[PBEsol+SOC] CuMn2InS4 in I-42m, no. 121: m_e* = 0.35 m_0
[OFR2] CdZn3SeS2Te in Cm, no. 8: m_e* = 0.13 m_0